Simulation summary

Task: estimate the LDA result for Sc5Ga2Sn (Fmmm, No. 69).
Answer: density of states within about 0.4 eV of the Fermi level 1.141 states/eV per atom

Q: What does HSE06 give for I substituting for Se in GdCuOSe (P4/nmm) (1 in 8) (remark: doubtful)?
A: The net spin moment of the cell is 56.5 μB and the largest spin moment on one atom is 6.878 μB.

Task: estimate the r2SCAN result for a neutral Fe vacancy in TaFeAs (Pnma) (24-atom cell).
Answer: density of states within about 0.4 eV of the Fermi level 0.558 states/eV per atom

Task: estimate the r2SCAN result for TaV3Pt8Ni4 (I222, No. 23).
Answer: density of states within about 0.4 eV of the Fermi level 0.796 states/eV per atom, spin polarisation near the Fermi level 44.58 %, largest spin moment on one atom 1.209 μB and energy of mixing from TaPt2Ni and VPt2Ni in the I-4m2 structure -2.422 meV/atom

Q: What does SG4 give for Hg2Mo2Ni3Ir (I4mm, No. 107)?
A: The density of states within about 0.4 eV of the Fermi level is 0.686 states/eV per atom and the energy of mixing from HgMoIr2 and HgMoNi2 in the P4/mmm structure is 2.703 meV/atom.

Task: estimate the r2SCAN result for strontium incorporated on the magnesium sublattice in MgW2O6 (Pmn2_1, No. 31) (1 of 4 replaced).
Answer: density of states within about 0.4 eV of the Fermi level 0.277 states/eV per atom

Task: estimate the AM05+U result for Er substituting for Sr in SrSiO3 (Pm-3m) (1 in 8) (remark: doubtful).
Answer: net spin moment of the cell 2.577 μB and largest spin moment on one atom 2.570 μB

Task: estimate the rev-vdW-DF2 result for the (11-20) Ti4GaSn surface (P-6m2, No. 187) (t_film = 9.2 Å).
Answer: work function 4.54 eV

Q: What does r2SCAN+rVV10 give for a sheet of ordered W0.4Mo0.6S2 (Cm, No. 8) (N = 2 layers) (remark: doubtful)?
A: The ionization energy is 5.65 eV.

Task: estimate the PBEsol+SOC result for Ru substituting for Ir in IrAlF6 (R-3) (1 in 4) (remark: doubtful).
Answer: net spin moment of the cell 0.180 μB, largest spin moment on one atom 0.146 μB and largest orbital moment on one atom, in size 0.323 μB

Q: What does HLE17 give for a neutral missing aluminum atom in a sheet of AlOCl (aluminum oxide chloride) (24-atom supercell)?
A: The largest spin moment on one atom is 0.865 μB.

Task: estimate the N12 result for manganese incorporated on the aluminum sublattice in 211 MAX phase Ti2AlC (25% Mn-doped).
Answer: density of states within about 0.4 eV of the Fermi level 0.539 states/eV per atom, spin polarisation near the Fermi level -4.57 %, net spin moment of the cell 2.428 μB and largest spin moment on one atom 2.757 μB